{"formula": "gas-phase ligand exchange between TaI₅ and SiCl₄ to form TaClI₄ and SiCl₃I", "xc": "ωB97M-V//ωB97X-D3(BJ)", "remark": "not checked against measurements", "activation enthalpy at 298 K relative to the separated reactants on the singlet surface [kJ/mol]": 93.2}
{"formula": "bixbyite In2O3", "sg": "Ia-3", "case": "B on In's site, C2-symmetric In site, charge +2, B relaxed off the site, no free-carrier scattering, 1e20 defects/cm³", "xc": "HSE06 (partly with r2SCAN force constants) + T-matrix and Boltzmann transport", "remark": "the same calculation in r2SCAN missed its lab check on dopants that give free carriers; the defect's scattering is probably a little low", "relative reduction in κph (300 K) [%]": 26, "increase in thermal resistivity at room temperature [m K/kW]": 28}